First-principles data

r2SCAN with HSE06 band edges run on monoclinic Cu₃In₂GaSe₆ in C2, #5, copper-site nickel (NiCu), 4c site (0.17, 0.5, 0.33), most favorable growth conditions for this defect finished: defect formation energy of the +1 charge state for EF at the valence band edge = -0.20 eV, defect formation energy of the 0 charge state for EF at the valence band edge = 0.46 eV, defect formation energy of the -1 charge state for EF at the valence band edge = 1.90 eV
r2SCAN+rVV10 with HSE06 band edges run on cubic Ca₃AsCl₃ in Pm3̄m, #221, vacancy on the arsenic sublattice (VAs), in the growth limit that most favours this defect (remark: further charges may be stable) finished: defect formation energy of the +3 charge state for EF at the valence band edge = -0.88 eV, defect formation energy of the +2 charge state for EF at the valence band edge = -1.77 eV, defect formation energy of the +1 charge state for EF at the valence band edge = -1.29 eV
r2SCAN with HSE06 band edges run on rhombohedral MgZrN₂ in R3̄m, #166, nitrogen-site sulfur (SN), in the growth limit that most favours this defect (remark: further charges may be stable) finished: defect formation energy of the +1 charge state for EF at the valence band edge = 0.22 eV, defect formation energy of the 0 charge state for EF at the valence band edge = 2.26 eV
r2SCAN with HSE06 band edges run on rhombohedral Ba₂SrTeO₆ in R3̄, #148, vacancy on the oxygen sublattice (VO), in the growth limit that most favours this defect (remark: further charges may be stable) finished: defect formation energy of the +2 charge state for EF at the valence band edge = -3.41 eV, defect formation energy of the +1 charge state for EF at the valence band edge = -0.86 eV, defect formation energy of the 0 charge state for EF at the valence band edge = 1.67 eV